Compound  System  Method  Remark  Energy of the pre-reaction complex relative to the gas-phase molecule and the bare glass [eV]
silicon-rich hydrogenated amorphous silicon nitride (SiN:H) with 13% H (modelled as Si52N56H16)  reaction Si-N + H2 → Si-H + H-N of one molecule with one Si-N bond, at one 1.79 Å bond picked as typical, with the attacked Si bonded to 1 H, 2 N and 1 Si, and the leaving N to 3 Si at angles of 108° and 115° to the bond  r2SCAN+rVV10  not checked against measurements; the glass is a bond-switching model  0.59